monoclinic InGaAlSbP4 (Pm) by WC (remark: doubtful: the cell and its end members may not have kept one structure) => energy of mixing from InGaAl2P4 and InGaSb2P4 in the Amm2 structure 88.51 meV/atom